First-principles data

Compound & System & Method & Remark & log10 of the rate constant from the adsorbed state in s⁻¹ at 400 °C \\
\hline
amorphous Al$_{2}$O$_{3}$ with 7.2×10¹⁴ OH/cm² & reaction O-[C5H10F3Si]* + MoO2Cl2 → O-MoOCl2(O[C5H10F3Si])* at a full inhibitor layer of (dimethylamino)dimethyl(3,3,3-trifluoropropyl)silane (bound by SiMe2(C2H4CF3)(NMe2) + H* → SiC5H10F3* + C2H7N; 1.8 per nm²), surface cell area 1.11 nm², p = 10 Pa & transition-state theory on ωB97M-V//r²SCAN+rVV10 & not checked against measurements; one patch of a glass that a learned potential made; the slab has a lower form; with estimated vibrations & 3.2 \\